Simulation summary

compound & space group & case & method & remark & result \\
\hline
tetragonal La2Pt3SnSi4 & P-4m2 & neutral Pt vacancy (5-fold site), periodic cell with 30 atoms & r2SCAN meta-GGA & - & mean outward relaxation of the nearest neighbours around the defect -0.438 angstrom; max. displacement of host atoms 2.326 angstrom \\
tetragonal Nb4Pd5 & I4/mmm & - & r2SCAN meta-GGA & - & near-Fermi-level density of states (DOS, window half-width ≈ 0.4 eV) 0.783 states/eV per atom \\
tetragonal Cu2ZrF8 & I422 & (101)-oriented surface, 9.4 Å slab & HISS & - & calculated E_g 6.18 eV \\
tetragonal Zr5AlPb2 & I4/mcm & - & HSEsol & - & calculated E_g 0.00 eV \\
orthorhombic ordered Mg0.4Zn0.6S & Imm2 & neutral Zn vacancy (site 2 of 2), 30 atoms per supercell, pure elements as reference & DFT (PBEsol) & doubtful & E_f 4.44 eV \\
monoclinic Ca4LuB3O10 & Cm & Ge replacing B (site 2 of 2), 1 of 6 replaced & HSE06 hybrid DFT & - & total magnetic moment per cell 1 Bohr magnetons; maximum atom-resolved spin moment 0.122 Bohr magnetons \\
SmMnSi & P4/nmm & (100) surface, 7.8 Å film & DFT (PBEsol) & - & mean nearest-neighbour (NN) spacing 2.515 angstrom; slab thickness between the outermost nuclei 6.258 angstrom; closest atom–atom distance 2.292 angstrom \\
tetragonal Ba4Ru4AsP3 & I4mm & - & r2SCAN meta-GGA & - & K_0 37 GPa \\